Computed values

According to r²SCAN, Al2SeS4 [I4/m] has an ε_inf of 6.96.
At the r²SCAN level, BiAlB2O6 [R-3] shows an ε_inf of 3.91, a wavenumber of the lowest optical phonon at the Γ point of 120 1/cm and a highest optical phonon frequency for q → 0 including the nonanalytic term of 1387 1/cm.